Computed values

We ran revPBE on a sheet of BiSb5Te9 and found that its E<sub>vac</sub> − E<sub>VBM</sub> is 4.98 eV.
We ran DFT (r2SCAN) on an isolated sheet of GeTaVS<sub>6</sub> and found that its E<sub>vac</sub> − E<sub>VBM</sub> is 5.65 eV.
We ran HSE06@PBE on an isolated sheet of tungsten disulphide (in-plane ε<sub>xx</sub> = ε<sub>yy</sub> = +1%) and found that its E<sub>vac</sub> − E<sub>VBM</sub> is 5.90 eV.
We ran DFT-PBE on a sheet of ZrTiSn2S8 (+3% biaxial strain in its plane) and found that its E<sub>vac</sub> − E<sub>VBM</sub> is 6.68 eV.
When an isolated sheet of MoWS<sub>4</sub> (in-plane uniaxial ε = +3%, ⊥ shortest lattice translation, other dimensions kept constant) is calculated with DFT-PBEsol, the E<sub>vac</sub> − E<sub>VBM</sub> is 5.81 eV.
When a sheet of SnS is calculated with RPBE, the E<sub>vac</sub> − E<sub>VBM</sub> is 4.37 eV.
When an isolated sheet of ZrSSe (at the lattice parameters of SnSSe) is calculated with r2SCAN+rVV10, the E<sub>vac</sub> − E<sub>VBM</sub> is 6.22 eV.
We ran hybrid DFT (HSE06) on an isolated sheet of GaIn<sub>5</sub>Te<sub>4</sub>Se<sub>2</sub> and found that its E<sub>vac</sub> − E<sub>VBM</sub> is 5.95 eV.
When a sheet of Bi2Te3 is calculated with DFT-PBEsol, the E<sub>vac</sub> − E<sub>VBM</sub> is 5.40 eV.
When a sheet of Si3H is calculated with DFT (LDA), the E<sub>vac</sub> − E<sub>VBM</sub> is 4.71 eV.
When an isolated sheet of Al<sub>2</sub>SeS is calculated with DFT (r2SCAN), the E<sub>vac</sub> − E<sub>VBM</sub> is 6.21 eV.
We ran DFT-PBEsol on an isolated sheet of BiSbSTe<sub>2</sub> (remark: doubtful) and found that its E<sub>vac</sub> − E<sub>VBM</sub> is 6.04 eV.
When an isolated sheet of antimony tritelluride (in-plane ε<sub>xx</sub> = ε<sub>yy</sub> = +1.5%) is calculated with DFT-PBE, the E<sub>vac</sub> − E<sub>VBM</sub> is 5.10 eV.
We ran DFT-PBEsol on an isolated sheet of antimony oxysulfide (uniaxial strain ε<sub>yy</sub> = +1.2%, y in-plane and ⊥ shortest lattice vector) and found that its E<sub>vac</sub> − E<sub>VBM</sub> is 5.36 eV.
When an isolated sheet of Sb<sub>2</sub>SeTe<sub>2</sub> (in-plane ε<sub>xx</sub> = ε<sub>yy</sub> = +2.4%) is calculated with DFT (LDA) (remark: doubtful), the E<sub>vac</sub> − E<sub>VBM</sub> is 5.29 eV.
When an isolated sheet of tungsten telluride (in-plane ε<sub>xx</sub> = ε<sub>yy</sub> = +1.5%) is calculated with DFT-PBE, the E<sub>vac</sub> − E<sub>VBM</sub> is 4.75 eV.
When an isolated sheet of Sn<sub>2</sub>SeS<sub>3</sub> (in-plane ε<sub>xx</sub> = ε<sub>yy</sub> = +1.5%) is calculated with HSE06@PBE, the E<sub>vac</sub> − E<sub>VBM</sub> is 7.13 eV.
We ran revPBE+D3(BJ) on an isolated sheet of germanium carbide and found that its E<sub>vac</sub> − E<sub>VBM</sub> is 4.73 eV.
We ran PW91 on an isolated sheet of MoWS<sub>2</sub>Se<sub>2</sub> (in-plane ε<sub>xx</sub> = ε<sub>yy</sub> = +2.25%) and found that its E<sub>vac</sub> − E<sub>VBM</sub> is 5.50 eV.
We ran HSE06@PBE on an isolated sheet of Bi<sub>3</sub>SbS<sub>3</sub>Te<sub>3</sub> (in-plane ε<sub>xx</sub> = ε<sub>yy</sub> = +2%) (remark: doubtful) and found that its E<sub>vac</sub> − E<sub>VBM</sub> is 6.11 eV.
When an isolated sheet of WSeTe (in-plane ε<sub>xx</sub> = ε<sub>yy</sub> = +0.5%) is calculated with r2SCAN+rVV10 (remark: doubtful), the E<sub>vac</sub> − E<sub>VBM</sub> is 5.51 eV.
We ran PBE0@PBE on an isolated sheet of GeBi<sub>2</sub>Te<sub>4</sub> (-1% uniaxial strain along the shortest lattice vector) (remark: doubtful) and found that its E<sub>vac</sub> − E<sub>VBM</sub> is 5.17 eV.
We ran DFT-PBEsol on a sheet of ScInSb2Te6 (remark: doubtful) and found that its E<sub>vac</sub> − E<sub>VBM</sub> is 4.84 eV.
We ran DFT-PBEsol on an isolated sheet of Sn<sub>2</sub>HfS<sub>5</sub>Se (in-plane ε<sub>xx</sub> = ε<sub>yy</sub> = +0.75%) (remark: doubtful) and found that its E<sub>vac</sub> − E<sub>VBM</sub> is 6.36 eV.
We ran WC on an isolated sheet of Bi<sub>2</sub>PbTe<sub>4</sub> and found that its E<sub>vac</sub> − E<sub>VBM</sub> is 5.42 eV.
When an isolated sheet of ZrPtS<sub>4</sub> (at the lattice parameters of HfZrS<sub>4</sub>) is calculated with DFT (LDA), the E<sub>vac</sub> − E<sub>VBM</sub> is 6.47 eV.
We ran rev-vdW-DF2 on an isolated sheet of tin(IV) selenide (at the lattice parameters of SnS<sub>2</sub>) and found that its E<sub>vac</sub> − E<sub>VBM</sub> is 5.71 eV.
We ran r2SCAN+D3(BJ) on an isolated sheet of bismuth triselenide and found that its E<sub>vac</sub> − E<sub>VBM</sub> is 6.20 eV.
We ran DFT-PBE on an isolated sheet of GaInS<sub>2</sub> (at the lattice parameters of InGaSe<sub>2</sub>) (remark: doubtful) and found that its E<sub>vac</sub> − E<sub>VBM</sub> is 6.13 eV.
When an isolated sheet of GeSb<sub>2</sub>S<sub>4</sub> is calculated with r2SCAN+rVV10 (remark: doubtful), the E<sub>vac</sub> − E<sub>VBM</sub> is 5.16 eV.
When an isolated sheet of germanium monoselenide (in-plane ε<sub>xx</sub> = ε<sub>yy</sub> = +1.5%) is calculated with PW91, the E<sub>vac</sub> − E<sub>VBM</sub> is 4.81 eV.
We ran DFT-PBE on an isolated sheet of Sn<sub>2</sub>SSe<sub>3</sub> (remark: doubtful) and found that its E<sub>vac</sub> − E<sub>VBM</sub> is 6.06 eV.